DFT results

| Compound | Symmetry | Functional | Result |
|---|---|---|---|
| EuRhGe | I41md | DFT (r2SCAN) | formation energy -0.76 eV atom⁻¹ |
| gadolinium palladium germanide (GdPd2Ge2) | I4/mmm, #139 | DFT (r2SCAN) | atomic volume 18.4 Å^3/atom |